Simulation summary

Q: What does r2SCANh, of the electrons alone, at long wavelengths give for LiNbO3-type zinc metatitanate (space group R3c)?
A: The double refraction is 0.133 and the refractive index is 2.264.

Q: What does r2SCANh, of the electrons alone, at long wavelengths give for PrGaO3 (space group Pnma)?
A: The double refraction is 0.038 and the refractive index is 2.078.

Q: What does r2SCANh, of the electrons alone, at long wavelengths give for Ba₈ZrTi₇O₂₄ (space group I4mm)?
A: The double refraction is 0.096 and the refractive index is 2.240.

Task: estimate the HSEsol, of the electrons alone, at long wavelengths result for ordered Mg₀.₅Cd₀.₅S (space group I4̄2d).
Answer: double refraction 0.002 and refractive index 2.114

Task: estimate the HSE06, on the structure from r2SCAN+U, of the electrons alone, at long wavelengths result for ZnFeRhO₄ (space group Imma).
Answer: double refraction 0.108 and refractive index 2.288

Q: What does PBE0, of the electrons alone, at long wavelengths give for Sr₃Hf₂O₇ (space group Ccce)?
A: The double refraction is 0.017 and the refractive index is 1.921.

Q: What does r2SCANh, of the electrons alone, at long wavelengths give for TaSbO₄ (space group Pnna)?
A: The double refraction is 0.106 and the refractive index is 2.233.
Measurements on TaSbO4 (stibiotantalite, Pna21) find a size of the birefringence of 0.08 (single crystal, at 589 nm) and a refractive index of 2.37 (at 589 nm, least principal value).

Q: What does r2SCAN, of the electrons alone, at long wavelengths give for KNbO(P2O7) (space group P21/c)?
A: The double refraction is 0.097 and the refractive index is 1.649.

Q: What does r2SCAN, of the electrons alone, at long wavelengths give for InGeTe₃ (space group P3̄1m)?
A: The double refraction is 0.896 and the refractive index is 3.269.

Task: estimate the PBE0, of the electrons alone, at long wavelengths result for BaHf₁₅O₃₁ (space group P1).
Answer: double refraction 0.054 and refractive index 2.050

Task: estimate the r2SCANh, of the electrons alone, at long wavelengths result for BaGa₂SiSe₆ (space group P1).
Answer: double refraction 0.077 and refractive index 2.408

Task: estimate the HSE06, on the structure from r2SCAN, of the electrons alone, at long wavelengths result for InCrCl₆ (space group C2).
Answer: double refraction 0.194 and refractive index 1.789

Q: What does r2SCAN, of the electrons alone, at long wavelengths give for Cd₃Se₂S (space group Cmc2₁)?
A: The double refraction is 0.021 and the refractive index is 2.461.

Task: estimate the HSE06, on the structure from r2SCAN+U, of the electrons alone, at long wavelengths result for Al3CrO6 (space group R3).
Answer: double refraction 0.012 and refractive index 1.881

Task: estimate the HSE06, on the structure from r2SCAN, of the electrons alone, at long wavelengths result for CsGdZnO₃ (space group Cmcm).
Answer: double refraction 0.148 and refractive index 1.822

Task: estimate the HSE06, on the structure from r2SCAN+U, of the electrons alone, at long wavelengths result for ZrVO4 (space group P2/c).
Answer: double refraction 0.160 and refractive index 2.352